HSE06 gives TlLa2AgS4 (space group Cmcm) a computed energy gap of 2.01 eV.
HSE06 predicts that TlCeF5 (space group Immm) has a computed energy gap of 3.17 eV.
r2SCAN gives Cr6CeS8 (space group R-3) a computed energy gap of 0.00 eV.
HSE06 predicts that YbCsP2O7 (space group P21/c) has a computed energy gap of 4.95 eV.
HSE06 gives Nb3NpRb2O12 (space group R-3m) a computed energy gap of 2.59 eV.
HSE06 gives Fr2HgF6 (space group Fm-3m) a computed energy gap of 2.59 eV.
HSE06 predicts that TlCrF4 (space group C2/c) has a computed energy gap of 4.51 eV.
r2SCAN+rVV10 gives C13H8N2O5 (space group P-1) a computed energy gap of 2.66 eV.
HSE06 predicts that RhNiRbCl6 (space group P312) has a computed energy gap of 3.59 eV.
r2SCAN gives SnCo2Zr2 (space group P4/mbm) a computed energy gap of 0.00 eV.
r2SCAN predicts that ZnAuPd (space group Cm) has a computed energy gap of 0.00 eV.
HSE06 gives C32H26N2O4 (space group P-1) a computed energy gap of 1.38 eV.